Simulation summary

We ran DFT (r2SCAN) on the Sc₂RuIr(110) surface [No. 225] (film thickness 6.7 Å) and found that its theoretical band gap is 0.0 eV. We ran HSE06+D3(BJ) on RuS (ruthenium monosulfide) [No. 129] and found that its theoretical band gap is 0.0 eV. We ran r2SCAN+rVV10 on the Nb₂WTiO₈(010) surface [No. 65] (film thickness 3.4 Å) and found that its theoretical band gap is 0.0 eV. We ran hybrid DFT (HSE06) on the (100) surface of KAu3Sn3 [Pmmn] (9.3 Å film) and found that its theoretical band gap is 0.0 eV. When the (110) surface of AuAg4 [I4/m] (13.6 Å film) is calculated with rMGGAC, the theoretical band gap is 0.0 eV. When MgBeHg₄S₆ [No. 8] is calculated with hybrid DFT (HSE06), the theoretical band gap is 1.7 eV. We ran DFT-PBEsol on the Pt₇Cu₅(010) surface [No. 12] (film thickness 12.1 Å) and found that its theoretical band gap is 0.0 eV. When LaIrGe [P213] is calculated with hybrid DFT (HSE06), the theoretical band gap is 0.0 eV. Measurements on LaIrGe (tI12 (LaPtSi), I41md) find a band gap of 0 eV (a metal, no gap).